Simulation summary

Within r²SCAN, rhombohedral Ba7Ta2Nb4O21 [R-3m, No. 166] is found to have a spin polarisation of current of 24 %.